Calculated properties

Within r²SCAN+D3(BJ)-ATM, Ac₂AsH₂Br (P3̄m1, #164) is found to have a mean electronic relative permittivity of 6.763 and a long-wavelength refractive index (mean over directions) of 2.601.

Within r²SCAN+D4, Sr2SF2 (I4/mmm) is found to have a mean electronic relative permittivity of 3.411, a long-wavelength refractive index (mean over directions) of 1.847 and a birefringence (extraordinary less ordinary index) of -0.113.

Within GGA-PBEsol, ordered BeSnP₁.₅As₀.₅ (C2, #5) (+2.4% (001) biaxial strain) (remark: doubtful) is found to have a mean electronic relative permittivity of 12.08 and a long-wavelength refractive index (mean over directions) of 3.476.

PoAlGaS₄ (I4̄, #82) was studied in GGA-PBEsol, where its mean electronic relative permittivity equals 7.487, its long-wavelength refractive index (mean over directions) equals 2.736 and its birefringence (extraordinary less ordinary index) equals -0.425.

HfGe5N8 (F-43m) was studied in GGA-PBEsol, where its mean electronic relative permittivity equals 7.648, its long-wavelength refractive index (mean over directions) equals 2.765 and its birefringence (extraordinary less ordinary index) equals 0.000.

Within r²SCAN, Mg₂PbGeP₂As₂ (C2, #5) (remark: doubtful) is found to have a mean electronic relative permittivity of 10.87 and a long-wavelength refractive index (mean over directions) of 3.296.

Within EV93, Li2InAlS4 (I-4) is found to have a mean electronic relative permittivity of 4.227, a long-wavelength refractive index (mean over directions) of 2.056 and a birefringence (extraordinary less ordinary index) of 0.051.

ordered KTaSe₀.₅S₁.₅ (P3m1, #156) was studied in r²SCAN (remark: doubtful), where its mean electronic relative permittivity equals 10.04 and its long-wavelength refractive index (mean over directions) equals 3.168.

RbCsS (P4/nmm) was studied in GGA-PBEsol, where its mean electronic relative permittivity equals 3.937, its long-wavelength refractive index (mean over directions) equals 1.984 and its birefringence (extraordinary less ordinary index) equals 0.042.

Within GGA-PBEsol, SrCuAgSnSSe₃ (P1, #1) (remark: doubtful) is found to have a mean electronic relative permittivity of 10.43 and a long-wavelength refractive index (mean over directions) of 3.230.

RbKPtC₂ (P3m1, #156) was studied in r²SCAN+D3(BJ) (remark: doubtful), where its mean electronic relative permittivity equals 6.666 and its long-wavelength refractive index (mean over directions) equals 2.582.

Within r²SCAN, Au₂HgSiS₃Se (Cm, #8) (remark: doubtful) is found to have a mean electronic relative permittivity of 7.559 and a long-wavelength refractive index (mean over directions) of 2.749.

Within r²SCAN, KTlCu₄Nb₂S₈ (Pm, #6) (+2% (100) biaxial strain) is found to have a mean electronic relative permittivity of 5.435 and a long-wavelength refractive index (mean over directions) of 2.331.

Within GGA-PBEsol, TiSi₂C₃ (Pmm2, #25) (remark: doubtful) is found to have a mean electronic relative permittivity of 11.05, a mean lattice thermal conductivity at 300 K of 81.36 W/(m K), a mean lattice thermal conductivity at 300 K with a single isotope of each element of 88.94 W/(m K) and a long-wavelength refractive index (mean over directions) of 3.325.

Within DFT-LDA, Na2CdCl4 (Cmmm) is found to have a mean electronic relative permittivity of 2.855 and a long-wavelength refractive index (mean over directions) of 1.690.

chalcopyrite BeSiAs₂ was studied in SOGGA (remark: doubtful), where its mean electronic relative permittivity equals 11.07 and its long-wavelength refractive index (mean over directions) equals 3.328.

Ba₃In₂As₂P₂ (C2, #5) was studied in GGA-PBEsol (remark: doubtful), where its mean electronic relative permittivity equals 10.77 and its long-wavelength refractive index (mean over directions) equals 3.281.

CsK₂In₂I₅ (C2/m, #12) was studied in r²SCAN, where its mean electronic relative permittivity equals 3.783 and its long-wavelength refractive index (mean over directions) equals 1.945.

Within GGA-PBEsol, Ca₂MgAl₆C₆ (P3̄1m, #162) (remark: doubtful) is found to have a mean electronic relative permittivity of 8.859, a mean lattice thermal conductivity at 300 K of 12.83 W/(m K), a lattice thermal conductivity across the c axis at 300 K of 14.58 W/(m K), a lattice thermal conductivity along the c axis at 300 K of 9.328 W/(m K), a mean lattice thermal conductivity at 300 K with a single isotope of each element of 13.06 W/(m K) and a long-wavelength refractive index (mean over directions) of 2.976.

Within GGA-PBEsol, CdY₄Se₇ (Cm, #8) (in the unit cell of MgY₄Se₇) (remark: doubtful) is found to have a mean electronic relative permittivity of 9.366 and a long-wavelength refractive index (mean over directions) of 3.060.

ZnTe (I4/m, #87) was studied in r²SCAN+D3(BJ)-ATM, where its mean electronic relative permittivity equals 6.557 and its long-wavelength refractive index (mean over directions) equals 2.561. When ZnTe (F-43m) is measured, the refractive index is 2.79 (at 1000 nm, 298 K). When ZnTe (cubic, F-43m) is measured, the electronic permittivity is 7.3 (300 K).

Within r²SCAN+D3(BJ), AgAl₃As₂Te₂ (P4̄m2, #115) (+0.8% (100) biaxial strain) (remark: doubtful) is found to have a mean electronic relative permittivity of 8.024 and a long-wavelength refractive index (mean over directions) of 2.833.

Within GGA-PBEsol, Ag₄C₂S₃O₃ (Pm, #6) is found to have a mean electronic relative permittivity of 5.476 and a long-wavelength refractive index (mean over directions) of 2.340.

Cs2KRbAg2P2 (Pm) was studied in GGA-PBEsol (remark: doubtful), where its mean electronic relative permittivity equals 6.949 and its long-wavelength refractive index (mean over directions) equals 2.636.

Zn₂AsN₃ (Cmc2₁, #36) was studied in r²SCAN+D3(BJ), where its mean electronic relative permittivity equals 5.753 and its long-wavelength refractive index (mean over directions) equals 2.399.

Be₂Al₂Si₂P₅N (P1, #1) (uniaxial strain ∥ [100]: -3.6%, transverse dimensions constant) was studied in GGA-PBEsol (remark: doubtful), where its mean electronic relative permittivity equals 10.20 and its long-wavelength refractive index (mean over directions) equals 3.194.

Within r²SCAN, ordered RbAuSe₀.₅Te₀.₂₅S₀.₂₅ (Imm2, #44) is found to have a mean electronic relative permittivity of 4.429 and a long-wavelength refractive index (mean over directions) of 2.105.

Within HLE16, ordered Al₀.₅In₁.₅O₃ (R3, #146) is found to have a mean electronic relative permittivity of 3.730, a long-wavelength refractive index (mean over directions) of 1.931 and a birefringence (extraordinary less ordinary index) of -0.044.

KTaF₆ (R3̄m, #166) was studied in r²SCAN, where its mean electronic relative permittivity equals 2.089, its long-wavelength refractive index (mean over directions) equals 1.445 and its birefringence (extraordinary less ordinary index) equals 0.016.

BiGaO3 (Cm) was studied in DFT-LDA, where its mean electronic relative permittivity equals 5.500 and its long-wavelength refractive index (mean over directions) equals 2.345.

Li₇O₂Cl₃ (I4/mmm, #139) was studied in AM05, where its mean electronic relative permittivity equals 3.110, its long-wavelength refractive index (mean over directions) equals 1.763 and its birefringence (extraordinary less ordinary index) equals -0.004.

BaHfP₂O₈ (C2/m, #12) was studied in GAM, where its mean electronic relative permittivity equals 2.939 and its long-wavelength refractive index (mean over directions) equals 1.714.